Simulation summary

formula	case	theory	remark	result
B-for-Si substitution at the CSL interface of tetragonal MoSi2(110) and TiN(111) (N-terminated)	1 solute per 0.71 nm², 4:9 surface unit cell match, twist angle 0.1°, TiN strain 0.9% and 0.6%	r2SCAN	this method missed its lab check; an idealized interface, with no sites tried inside the TiN; the fracture surfaces are metastable	Rice-Wang change in the work of separation per solute atom (negative if embrittling) (solute on the TiN fracture surface) -1.16 eV; change in the work of separation per area (solute on the TiN fracture surface) -0.26 J/m²
Zn solute at the Σ5(210)[001] STGB in bcc W	areal solute density 1/0.90 nm⁻²	r2SCAN	only its sign was checked against measurements; the fracture surfaces are metastable	Rice-Wang change in the work of separation per solute atom (negative if embrittling) (solute at its most stable site on either fracture surface) -1.31 eV; change in the work of separation per area (solute at its most stable site on either fracture surface) -0.23 J/m²
B at the Cu/TaN coincidence phase boundary, (111) plane of Cu against the Ta-terminated (0001) plane of WC-type TaN	1 solute per 0.66 nm², 4:3 surface unit cell match, twist angle 30°, TaN strain -0.6% and -0.6%	PBEsol	the same calculation in r2SCAN missed its lab check; an idealized interface, with no sites tried inside the TaN; the conductor would break within itself first	Rice-Wang change in the work of separation per solute atom (negative if embrittling) (solute on the TaN fracture surface) 0.24 eV
Rh (fcc) sigma-3 (112)[1-10] symmetric tilt grain boundary containing Ge	areal solute density 1/0.71 nm⁻²	PBEsol	only its sign in r2SCAN was checked against measurements	Rice-Wang change in the work of separation per solute atom (negative if embrittling) (solute left where the cleavage finds it) -0.65 eV
Ir (fcc) sigma-3 (112)[1-10] symmetric tilt grain boundary containing Ag	areal solute density 1/0.72 nm⁻²	r2SCAN	only its sign was checked against measurements	Rice-Wang change in the work of separation per solute atom (negative if embrittling) (solute left where the cleavage finds it) -0.52 eV; change in the work of separation per area (solute left where the cleavage finds it) -0.12 J/m²
Ag at the Σ7 (0001) twist grain boundary in hcp Ru	one solute atom per 1.33 nm²	r2SCAN	only its sign was checked against measurements	Rice-Wang change in the work of separation per solute atom (negative if embrittling) (solute left where the cleavage finds it) -1.02 eV; change in the work of separation per area (solute left where the cleavage finds it) -0.12 J/m²
interstitial O at the coincidence interface of Si-terminated NiSi2(111) with N-terminated TiN(111)	one solute atom per 0.88 nm², matched at 7:12 surface cells, rotated by 10.9°, TiN strained by -2.8% and -2.8%	PBEsol	the same calculation in r2SCAN missed its lab check; an idealized interface, with no sites tried inside the TiN; the fracture surfaces are metastable; the conductor would break within itself first	Rice-Wang change in the work of separation per solute atom (negative if embrittling) (solute on the NiSi2 fracture surface) -0.98 eV
Ti substituting for Sc at the coincidence interface of Al3Sc(111) with Ti(0001)	1 solute per 0.87 nm², 1:4 surface unit cell match, twist angle 0°, Ti strain -1.6% and -1.6%	r2SCAN	this method missed its lab check; an idealized interface, with no sites tried inside the Ti; the conductor would break within itself first	Rice-Wang change in the work of separation per solute atom (negative if embrittling) (solute on the Ti fracture surface) 3.32 eV; change in the work of separation per area (solute on the Ti fracture surface) 0.61 J/m²
Cu (fcc) sigma-3 (112)[1-10] symmetric tilt grain boundary containing Pt	areal solute density 1/0.63 nm⁻²	RPBE	only its sign in r2SCAN was checked against measurements	Rice-Wang change in the work of separation per solute atom (negative if embrittling) (solute at its most stable site on either fracture surface) 0.01 eV
F solute atom at the [001] symmetric tilt Σ5 (310) grain boundary in face-centred cubic Au	areal solute density 1/0.54 nm⁻²	r2SCAN	only its sign was checked against measurements	Rice-Wang change in the work of separation per solute atom (negative if embrittling) (solute at its most stable site on either fracture surface) -0.90 eV; change in the work of separation per area (solute at its most stable site on either fracture surface) -0.27 J/m²
Zr at the coincidence interface of Rh(111) with Ta-terminated WC-type TaN(0001)	one solute atom per 1.00 nm², matched at 16:13 surface cells, rotated by 13.9°, TaN strained by 1.5% and 1.5%	r2SCAN	this method missed its lab check; an idealized interface, with no sites tried inside the TaN; the host has moments that may be an artifact; the conductor would break within itself first	Rice-Wang change in the work of separation per solute atom (negative if embrittling) (solute on the Rh fracture surface) -0.41 eV; change in the work of separation per area (solute on the Rh fracture surface) -0.07 J/m²
Al-site Ti at the commensurate Al3Sc(111)/TiN(111) heterointerface, N-terminated on the TiN side	1 solute per 0.87 nm², 1:4 surface unit cell match, twist angle 0°, TiN strain -3.4% and -3.4%	PBEsol	the same calculation in r2SCAN missed its lab check; an idealized interface, with no sites tried inside the TiN; the conductor would break within itself first	Rice-Wang change in the work of separation per solute atom (negative if embrittling) (solute on the Al3Sc fracture surface) 1.85 eV
Sb located at the Σ7 (321)[-111] symmetrical tilt grain boundary in body-centred cubic Mo	areal solute density 1/0.93 nm⁻²	PBEsol	only its sign in r2SCAN was checked against measurements	Rice-Wang change in the work of separation per solute atom (negative if embrittling) (solute at its most stable site on either fracture surface) -2.26 eV
substitutional W on the Ni sublattice at the Σ5 (310)/[001] STGB in fluorite NiSi2	areal solute density 1/0.92 nm⁻²	r2SCAN	not checked against measurements; may depend strongly on the coverage; the fracture surfaces are metastable; the cut leaves faces that lie above the crystal's plain ones	Rice-Wang change in the work of separation per solute atom (negative if embrittling) (solute left where the cleavage finds it) 0.62 eV; change in the work of separation per area (solute left where the cleavage finds it) 0.11 J/m²; free-surface segregation energy from a substitutional site in bulk NiSi2 (negative if bound) (solute left where the cleavage finds it) -0.20 eV
nickel atom in place of aluminum at the Σ5 [001](310) symmetric tilt grain boundary in L12 Al3Sc	areal solute density 1/1.06 nm⁻²	RPBE	not checked against measurements	Rice-Wang change in the work of separation per solute atom (negative if embrittling) (solute at its most stable site on either fracture surface) 0.41 eV
W substituting for Ni at the coincidence interface of NiAl(110) with two sheets of graphene	one solute atom per 1.04 nm², matched at 9:20 surface cells, rotated by 30°, graphene strained by 0.8% and -1.2%	RPBE+D4	the same calculation in r2SCAN missed its lab check; an idealized interface, with no sites tried inside the graphene	Rice-Wang change in the work of separation per solute atom (negative if embrittling) (solute on the NiAl fracture surface) 0.17 eV
ruthenium substituted for silicon at the (103)[010] symmetrical tilt grain boundary in C11b-structured MoSi2	areal solute density 1/0.99 nm⁻²	PBEsol	not checked against measurements	Rice-Wang change in the work of separation per solute atom (negative if embrittling) (solute at its most stable site on either fracture surface) -0.25 eV
P at the coincidence interface of Cu(111) with Ti(0001)	one solute atom per 0.66 nm², matched at 4:3 surface cells, rotated by 30°, Ti strained by -0.6% and -0.6%	r2SCAN	this method missed its lab check; an idealized interface, with no sites tried inside the Ti; the conductor would break within itself first	Rice-Wang change in the work of separation per solute atom (negative if embrittling) (solute on the Cu fracture surface) -0.28 eV; change in the work of separation per area (solute on the Cu fracture surface) -0.07 J/m²
Zn substituting for Ti at the (131) twin boundary in C54 TiSi2	one solute atom per 0.73 nm², with a the shortest axis and c the longest	PBEsol	not checked against measurements	Rice-Wang change in the work of separation per solute atom (negative if embrittling) (solute left where the cleavage finds it) -0.53 eV
S at the Mo/TaN coincidence phase boundary, (110) plane of Mo against the Ta-terminated (0001) plane of WC-type TaN	1 solute per 1.05 nm², 15:14 surface unit cell match, twist angle 0.4°, TaN strain 1.4% and -0.7%	PBEsol	the same calculation in r2SCAN missed its lab check; an idealized interface, with no sites tried inside the TaN	Rice-Wang change in the work of separation per solute atom (negative if embrittling) (solute on the TaN fracture surface) -4.24 eV
Si-site Ti at the commensurate MoSi2(110)/TaN(0001) heterointerface, with tetragonal MoSi2 and Ta-terminated TaN of WC type	1 solute per 0.71 nm², 4:9 surface unit cell match, twist angle 0.1°, TaN strain 2.8% and 2.5%	RPBE	the same calculation in r2SCAN missed its lab check; an idealized interface, with no sites tried inside the TaN; the conductor would break within itself first	Rice-Wang change in the work of separation per solute atom (negative if embrittling) (solute on the MoSi2 fracture surface) -0.42 eV
Mg segregant at the coincidence interface between Rh(111) and β-Si3N4(0001)	1 solute per 1.56 nm², 25:3 surface unit cell match, twist angle 30°, Si3N4 strain 2% and 2%	RPBE	the same calculation in r2SCAN missed its lab check; an idealized interface, with no sites tried inside the Si3N4; the fracture surfaces are metastable; includes a transfer of charge that parted faces wouldn't have	Rice-Wang change in the work of separation per solute atom (negative if embrittling) (solute on the Si3N4 fracture surface) 0.22 eV
Mn substituting for Si at the Σ3 (112)[1-10] symmetric tilt boundary in fluorite CoSi2	areal solute density 1/1.04 nm⁻²	PBEsol	not checked against measurements; the fracture surfaces are metastable	Rice-Wang change in the work of separation per solute atom (negative if embrittling) (solute at its most stable site on either fracture surface) -0.90 eV
interstitial B at the coincidence interface of tetragonal WSi2(110) with N-terminated TiN(111)	one solute atom per 0.71 nm², matched at 4:9 surface cells, rotated by 0.2°, TiN strained by 1.2% and 0.4%	PBEsol	the same calculation in r2SCAN missed its lab check; an idealized interface, with no sites tried inside the TiN; the fracture surfaces are metastable	Rice-Wang change in the work of separation per solute atom (negative if embrittling) (solute on the TiN fracture surface) -2.11 eV
tantalum substituted for silicon at the (112)[1-10] symmetrical tilt grain boundary in C11b-structured WSi2	areal solute density 1/0.82 nm⁻²	RPBE	not checked against measurements	Rice-Wang change in the work of separation per solute atom (negative if embrittling) (solute left where the cleavage finds it) 0.53 eV
Mg→Al substitution (Mg in place of Al) at the Σ3 (112)[1-10] symmetric tilt GB in CsCl-structure IrAl	areal solute density 1/0.88 nm⁻²	PBEsol	not checked against measurements	Rice-Wang change in the work of separation per solute atom (negative if embrittling) (solute at its most stable site on either fracture surface) 0.04 eV
Sn segregant at the coincidence interface between Ir(111) and β-Si3N4(0001)	1 solute per 1.60 nm², 25:3 surface unit cell match, twist angle 30°, Si3N4 strain 3.2% and 3.2%	RPBE	the same calculation in r2SCAN missed its lab check; an idealized interface, with no sites tried inside the Si3N4; the fracture surfaces are metastable	Rice-Wang change in the work of separation per solute atom (negative if embrittling) (solute on the Ir fracture surface) -0.57 eV
Ru at the coincidence interface of Mo(110) with bcc Ta(110)	one solute atom per 0.63 nm², matched at 9:8 surface cells, rotated by 19.5°, Ta strained by 1.1% and 1.1%	PBEsol	the same calculation in r2SCAN missed its lab check; an idealized interface, with no sites tried inside the Ta; an atom of the conductor has entered the other material	Rice-Wang change in the work of separation per solute atom (negative if embrittling) (solute on the Mo fracture surface) -0.03 eV
chlorine at the (0001)/(0001) ruthenium–titanium coincidence interface	1 solute per 1.01 nm², 16:13 surface unit cell match, twist angle 13.9°, Ti strain 2.2% and 2.2%	PBEsol	the same calculation in r2SCAN missed its lab check; an idealized interface, with no sites tried inside the Ti; a lower structure may exist; a lower, rearranged form isn't counted; the conductor would break within itself first	Rice-Wang change in the work of separation per solute atom (negative if embrittling) (solute on the Ru fracture surface) -4.35 eV
P substituting for Cu at the coincidence interface of Al-terminated θ-CuAl2(001) with Ti(0001)	one solute atom per 1.08 nm², matched at 3:15 surface cells, rotated by 15°, Ti strained by 0.1% and -3.6%	PBEsol	the same calculation in r2SCAN missed its lab check; an idealized interface, with no sites tried inside the Ti; the partner has distorted; the interface was relaxed in a higher electronic state; the conductor would break within itself first; the fracture surfaces are metastable	Rice-Wang change in the work of separation per solute atom (negative if embrittling) (solute on the CuAl2 fracture surface) 0.83 eV
Ti at the coincidence interface of Rh(111) with N-terminated wurtzite AlN(000-1)	one solute atom per 0.75 nm², matched at 4:3 surface cells, rotated by 30°, AlN strained by -0.1% and -0.1%	RPBE	the same calculation in r2SCAN missed its lab check; an idealized interface, with no sites tried inside the AlN; includes a transfer of charge that parted faces wouldn't have	Rice-Wang change in the work of separation per solute atom (negative if embrittling) (solute on the AlN fracture surface) -2.18 eV
interfacial Zn in the Rh(111)/N-TiN(111) coincidence interface (N-terminated TiN)	1 solute per 1.00 nm², 16:13 surface unit cell match, twist angle 13.9°, TiN strain -0.4% and -0.4%	PBEsol	the same calculation in r2SCAN missed its lab check; an idealized interface, with no sites tried inside the TiN	Rice-Wang change in the work of separation per solute atom (negative if embrittling) (solute on the TiN fracture surface) -0.01 eV